Calculations on the dissociation of adsorbed CH$_{3}$OH into adsorbed CH$_{3}$O and H on CO-precovered Ru(10-15) (8.9 CO per nm²) (slab cell with a surface area of 1.35 nm²) with RPBE//rev-vdW-DF2 (remark: the layer rearranges into a higher form than its reference, and a lower one may exist; the search may have missed a lower arrangement of the layer) yield a reverse E$_{a}$ relative to isolated adsorbed products of 1.02 eV and a TS energy shift, covered minus clean surface, gas-referenced of 0.71 eV.

Calculations on BH$_{3}$* + Cl* → BH$_{2}$* + HCl* on Ir(111) (7.8 Cl/nm² precoverage) (slab cell with a surface area of 1.03 nm²) with RPBE//rev-vdW-DF2 (remark: the layer rearranges into a higher form than its reference, and a lower one may exist; an adsorbed state may be short-lived; the search may have missed a lower arrangement of the layer; further bonds break past the saddle) yield a reverse E$_{a}$ relative to isolated adsorbed products of 1.32 eV.

With RPBE//rev-vdW-DF2, we obtain for the reaction Si2H6* → 2 SiH3* on Si-terminated tetragonal WSi2(112) precovered with 14.5 Si per nm² (slab cell with a surface area of 1.24 nm²) (remark: the surface itself rearranges; the layer rearranges into a lower form than its reference; the search may have missed a lower arrangement of the layer) a reverse E$_{a}$ relative to isolated adsorbed products of 2.82 eV.

Calculations on hydrogen transfer to the surface (CH$_{2}$N* → HCN* + H*) on θ-CuAl$_{2}$(001) with Al termination and an initial N adatom density of 8.2 nm⁻² (slab cell with a surface area of 1.46 nm²) with optB88-vdW//rev-vdW-DF2 (remark: the same calculation in rev-vdW-DF2 missed its lab check on clean surfaces' barriers; the surface itself rearranges; the layer rearranges into a higher form than its reference, and a lower one may exist; the layer rearranges into a lower form than its reference; the layer has a lower arrangement that the search missed; the search may have missed a lower arrangement of the layer; may include a further rebuilding of the surface) yield a reverse E$_{a}$ relative to isolated adsorbed products of 0.54 eV.

With RPBE//rev-vdW-DF2, we obtain for the Si$_{3}$H$_{8}$* → SiH$_{3}$SiH$_{2}$SiH$_{2}$* + H* reaction on PF$_{3}$-precovered (3.1 PF$_{3}$/nm²) RuSi(110) of CsCl type with Ru/Si termination (slab cell with a surface area of 0.97 nm²) (remark: an adsorbate has partly split) a reverse E$_{a}$ relative to isolated adsorbed products of 0.26 eV.

Calculations on SiH$_{3}$CH$_{3}$* → SiH$_{2}$CH$_{3}$* + H* over Si-terminated Mo$_{3}$Si(110) in the presence of 7.4 CH$_{3}$ per nm² (slab cell with a surface area of 1.35 nm²) with optB88-vdW//rev-vdW-DF2 (remark: the same calculation in rev-vdW-DF2 missed its lab check on clean surfaces' barriers; the layer rearranges into a lower form than its reference; the layer has a lower arrangement that the search missed; the layer rearranges into a higher form than its reference, and a lower one may exist) yield a reverse E$_{a}$ relative to isolated adsorbed products of 0.62 eV.

With rev-vdW-DF2, we obtain for SiH$_{2}$Cl$_{2}$* scission to SiHCl$_{2}$* + H* on Si-terminated IrSi (011) (axis convention b < a < c) precovered by 8.9 Cl nm⁻² (slab cell with a surface area of 1.57 nm²) (remark: this method missed its lab check on clean surfaces' barriers; the layer rearranges into a higher form than its reference, and a lower one may exist; an adsorbed state may be short-lived) a reverse E$_{a}$ relative to isolated adsorbed products of 1.59 eV.

With rev-vdW-DF2, we obtain for the reaction SiH3Cl* → SiH2Cl* + H* on Si-terminated MnP-type RhSi(011) (axes b < a < c) precovered with 4.4 CH2CHCH2 per nm² (slab cell with a surface area of 1.58 nm²) (remark: this method missed its lab check on clean surfaces' barriers; the layer rearranges into a higher form than its reference, and a lower one may exist; DFT didn't follow the whole path) a reverse E$_{a}$ relative to isolated adsorbed products of 1.52 eV and a saddle-point energy with respect to the gaseous reactant of 0.49 eV.

With RPBE//rev-vdW-DF2, we obtain for the dissociation of adsorbed HI into adsorbed H and I on Rh(111) with 3.0 preadsorbed CH$_{2}$CHCH$_{2}$ per nm² (slab cell with a surface area of 1.01 nm²) (remark: the saddle is mainly another motion than the bond's breaking; the top lies below the separated reactants or products) a reverse E$_{a}$ relative to isolated adsorbed products of 1.77 eV.

With r2SCAN+rVV10//rev-vdW-DF2, we obtain for BH$_{3}$* + I* → BH$_{2}$* + HI* on Mo(321) (6.3 I/nm² precoverage) (slab cell with a surface area of 1.11 nm²) (remark: the same calculation in rev-vdW-DF2 missed its lab check on clean surfaces' barriers; an adsorbed state may be short-lived; the barrier may be too high, as the path starts above the reactants' lowest state; the layer rearranges into a higher form than its reference, and a lower one may exist) a reverse E$_{a}$ relative to isolated adsorbed products of 1.02 eV.

Calculations on SiH$_{3}$Cl* → SiH$_{2}$Cl* + H* over Si-terminated CoSi$_{2}$(111) in the presence of 6.3 CH$_{2}$CHCH$_{2}$ per nm² (slab cell with a surface area of 1.12 nm²) with rev-vdW-DF2 (remark: this method missed its lab check on clean surfaces' barriers; the surface itself rearranges; the layer rearranges into a higher form than its reference, and a lower one may exist; the barrier may be too high, as the path starts above the reactants' lowest state; the search may have missed a lower arrangement of the layer; a lower path may have been missed; DFT didn't follow the whole path) yield a reverse E$_{a}$ relative to isolated adsorbed products of 1.55 eV.

With RPBE//rev-vdW-DF2, we obtain for the elementary step NiCl$_{2}$(ads) + H(ads) → NiCl(ads) + HCl(ads) on NiSi(111) (Ni/Si termination) precovered with 2.6 H atoms/nm² (slab cell with a surface area of 1.16 nm²) (remark: the layer rearranges into a higher form than its reference, and a lower one may exist; the barrier may be too low, as DFT didn't follow the whole path) a reverse E$_{a}$ relative to isolated adsorbed products of 0.42 eV.

With RPBE//rev-vdW-DF2, we obtain for the dissociation step Ni(CO)$_{4}$(a) → Ni(CO)$_{3}$(a) + CO(a) on the Si-terminated NiSi$_{2}$(111) slab with extra Si preadsorbed at an areal density of 15.6 nm⁻² (slab cell with a surface area of 1.15 nm²) a reverse E$_{a}$ relative to isolated adsorbed products of 0.73 eV and a saddle-point energy with respect to the gaseous reactant of 1.26 eV.

With rev-vdW-DF2, we obtain for the dissociation of adsorbed CoCl$_{2}$ into adsorbed CoCl and Cl on Co/Si-terminated CoSi(100) with 15.4 preadsorbed H atoms per nm² (slab cell with a surface area of 1.17 nm²) (remark: this method missed its lab check on clean surfaces' barriers; the program warned about an electronic state; the barrier may be too high, as the path starts above the reactants' lowest state) a reverse E$_{a}$ relative to isolated adsorbed products of 0.74 eV.

With rev-vdW-DF2, we obtain for the reaction AlH(CH3)2* → Al(CH3)2* + H* on Al-terminated Al3Ta(110) precovered with 3.6 N(CH3)2 per nm² (1.4 nm² cell) (remark: this method missed its lab check on clean surfaces' barriers; the layer rearranges into a higher form than its reference, and a lower one may exist) a reverse E$_{a}$ relative to isolated adsorbed products of 0.71 eV.

Calculations on the surface reaction SiH$_{2}$Cl$_{2}$* → SiH$_{2}$Cl* + Cl* over PtSi(011), Si-terminated, axes b < a < c, with a preadsorbed Si density of 15.8 per nm² (slab cell with a surface area of 1.58 nm²) with RPBE//rev-vdW-DF2 (remark: the surface itself rearranges; the layer rearranges into a lower form than its reference; the search may have missed a lower arrangement of the layer) yield a reverse E$_{a}$ relative to isolated adsorbed products of 1.77 eV.